First-principles data

orthorhombic Ba3Pd3Ga2SiGe6 (Fmm2)
functional: PET-OMAD-S (machine-learned potential)
ΔE_f: -0.61 eV atom⁻¹

rhombohedral KRbSn2S3 (R-3m)
functional: r²SCAN
ΔE_f: -0.85 eV atom⁻¹

InAl2GaP2Sb2 (P1)
functional: PET-OMAD-S (machine-learned potential)
ΔE_f: -0.24 eV atom⁻¹

monoclinic Ba3La3AsP2Se3 (Cm)
functional: MACE-MPA-0 (machine-learned potential)
ΔE_f: -1.73 eV atom⁻¹

tetragonal Nb2Co2GaSb (I-42d)
functional: r²SCAN+rVV10
ΔE_f: -0.40 eV atom⁻¹

tetragonal CsAlTe2 (I4/mcm)
functional: vdW-DF3-opt2
remark: doubtful: it includes the strain energy of another functional's geometry
ΔE_f: -0.83 eV atom⁻¹

orthorhombic Ti3NbSi2 (Fmm2)
functional: PET-OMat-S (machine-learned potential)
ΔE_f: -0.68 eV atom⁻¹

orthorhombic La2SnO5 (Pbam)
functional: r²SCAN
ΔE_f: -3.01 eV atom⁻¹

HfZrS3 (C2/m)
functional: MACE-MPA-0 (machine-learned potential)
ΔE_f: -1.57 eV atom⁻¹

hexagonal ZrGe2 (P6_222)
functional: optB86b-vdW
remark: doubtful: it includes the strain energy of another functional's geometry
ΔE_f: -0.57 eV atom⁻¹

tetragonal MgCu2GeO4 (I-4)
functional: rSCAN
remark: doubtful: it includes the strain energy of another functional's geometry
ΔE_f: -1.52 eV atom⁻¹

tetragonal Rb2TeAt6 (I4/m)
functional: PET-MAD-S 1.6+D3(BJ) (machine-learned potential)
ΔE_f: -0.95 eV atom⁻¹

TaAlCo4 (F-43m)
functional: AM05
remark: doubtful: it includes the strain energy of another functional's geometry
ΔE_f: -0.29 eV atom⁻¹

Zr5TiC6 (C2/m)
functional: GGA-PBEsol
ΔE_f: -0.89 eV atom⁻¹

cubic Ti6Pt7Al16 (Fm-3m)
functional: MS-PBEl
ΔE_f: -0.89 eV atom⁻¹

W2Pt4Ni3 (C2/m)
functional: r²SCAN-L
remark: doubtful: it includes the strain energy of another functional's geometry
ΔE_f: -0.21 eV atom⁻¹

orthorhombic MgGeSbAs (I2_12_12_1)
functional: HSE
ΔE_f: -0.22 eV atom⁻¹

rhombohedral MgYSc2Zn4 (R-3m)
functional: SG4
remark: doubtful: it includes the strain energy of another functional's geometry
ΔE_f: -0.29 eV atom⁻¹

tetragonal Rb2NbO3F (I4mm)
functional: DFT-LDA
remark: doubtful: it includes the strain energy of another functional's geometry
ΔE_f: -2.95 eV atom⁻¹

Mg2ZnCdS4 (Cm)
functional: DFT-LDA
remark: doubtful: it includes the strain energy of another functional's geometry
ΔE_f: -1.13 eV atom⁻¹

orthorhombic Cs2PdS2 (Immm)
functional: optB86b-vdW
remark: doubtful: it includes the strain energy of another functional's geometry
ΔE_f: -1.05 eV atom⁻¹

FrNaH2 (P4/nmm)
functional: PET-MAD-S 1.6 (machine-learned potential)
ΔE_f: -0.16 eV atom⁻¹

monoclinic Pd4AuSn (C2/m)
functional: r²SCAN
ΔE_f: -0.35 eV atom⁻¹

tetragonal Mg3HfAu4 (P4/mmm)
functional: r²SCAN+SOC
remark: doubtful: it includes the strain energy of another functional's geometry
ΔE_f: -0.59 eV atom⁻¹

monoclinic Ta4CS5 (C2/m)
functional: PET-OMAD-S (machine-learned potential)
ΔE_f: -1.06 eV atom⁻¹

Co5Pd3 (R3m)
functional: MACE-MPA-0 (machine-learned potential)
ΔE_f: 0.09 eV atom⁻¹

monoclinic Bi4Te4SO (P2/m)
functional: DFT-LDA
remark: doubtful: it includes the strain energy of another functional's geometry
ΔE_f: -0.34 eV atom⁻¹

Ti6Al2PN (C2/m)
functional: r²SCAN
ΔE_f: -0.86 eV atom⁻¹

tetragonal Sr2Au3Zn4Sn (P-4m2)
functional: GGA-PBEsol
ΔE_f: -0.47 eV atom⁻¹

orthorhombic LaAuIn (Pnma)
functional: r²SCAN
ΔE_f: -0.83 eV atom⁻¹

orthorhombic Co2Ni3As2 (Ibam)
functional: HSE
remark: doubtful: it includes the strain energy of another functional's geometry
ΔE_f: -0.02 eV atom⁻¹

β-K2SO4-type Ba2SiO4
functional: MACE-MPA-0 (machine-learned potential)
ΔE_f: -3.11 eV atom⁻¹
experiment: formation enthalpy = -2284.9 kJ/mol (298 K)